Crystal & Symmetry & Case & Functional & Result \\
\hline
Mg2In2Se4S & P-3m1 & - & r2SCAN+rVV10 & shear modulus 17.2 GPa; Young's modulus 45.0 GPa; Poisson ratio 0.30; density 4.65 g/cm³; hydrostatic bulk modulus 36.9 GPa; universal anisotropy index 1.3 \\
Np2Be4AlSi3 & P-4m2 & - & DFT (r2SCAN) & mean Bader basin volume (Np) 20.3 Å³; mean Bader basin volume (Be) 3.6 Å³; mean Bader basin volume (Al) 15.6 Å³; mean Bader basin volume (Si) 25.4 Å³ \\
Y5Fe2S2 & Cmcm & - & DFT (r2SCAN) & states at the Fermi level per eV per atom of its element (Y 4d) 0.58; states at the Fermi level per eV per atom of its element (Fe 3d) 0.64; states at the Fermi level per eV per atom of its element (S 3p) 0.070 \\
NaNbS2 & P6_3/mmc & - & DFT (r2SCAN) & electron density of states mass 2.2 m_e; effective density of conduction states at 300 K 8e+19 per cm³; distance to the next conduction band 0.56 eV; hole mass 0.66 m_e; hole density of states mass 0.66 m_e; effective density of valence states at 300 K 1.3e+19 per cm³ \\
NbVW6 & P4/mmm & - & DFT (r2SCAN) & nearest neighbours (V–W) 2.72 Å; nearest neighbours (W–W) 2.72 Å; nearest neighbours (Nb–W) 2.75 Å \\
Ni7Rh & Fm-3m & - & r2SCAN + SOC & orbital moments (spins along a, Rh) 0.049 μB \\
Na3Ce2NpS6 & C2/m & - & r2SCAN shifted to the HSE06 gap & refractive index at long wavelengths 2.22; electronic permittivity 4.93; refractive index at 589 nm 2.41; birefringence at long wavelengths 0.222; birefringence at 589 nm 0.361; onset of direct absorption at 1 per μm 2.23 eV \\
CaSbF6 & R-3 & - & DFT (r2SCAN) & largest spin moment within a sphere 0.18 μB \\
Ni14RuGa & Amm2 & 99Ru Mössbauer spectroscopy & DFT (r2SCAN) & isomer shift against Ru metal (Ru) -0.08 mm/s; quadrupole coupling (Ru) -0.16 mm/s; field gradient Vzz (Ru) -2.05 ×10²¹ V/m²; field gradient's asymmetry (Ru) 0.41 \\
SnF4 & I41/amd & - & DFT (r2SCAN) & electrons per atom (filled shells, Sn 5s) 0.6; band centre from the valence band top (filled shells, Sn 5s) -5.63 eV; electrons per atom (filled shells, Sn 5p) 0.7; band centre from the valence band top (filled shells, Sn 5p) -3.30 eV; electrons per atom (filled shells, F 2p) 5.6; band centre from the valence band top (filled shells, F 2p) -1.63 eV \\
Mn5Ti(PO4)6 & P1 & - & r2SCAN+U & net magnetic moment 0.36 μB/atom \\
Ti2Rh3Ge & Cmmm & - & DFT (r2SCAN) & absorption of a small sphere in water (400 to 700 nm) 8.6 μm²/μm³; absorption of a small sphere in water (700 to 1350 nm) 4.7 μm²/μm³ \\